Simulation summary

MoS$_2$ doped with tantalum (10^18.5 cm⁻³) and oxygen (10^16.6 cm⁻³) and annealed at 600 °C following growth at 600 °C in 10^−4 bar of hydrogen with anion share 1; our DFT code (r2SCAN) (remark: hydrogen from H2 or its compound with the anion, whichever gives it the lower chemical potential; in holes, at the solubility limit); log₁₀(doping limit/cm⁻³) 17.01
diamond (C) synthesized at 1700 °C with boron doping at a level of 10^20 cm⁻³; VASP (PBEsol) (remark: in holes, at the solubility limit); log₁₀(doping limit/cm⁻³) 20.32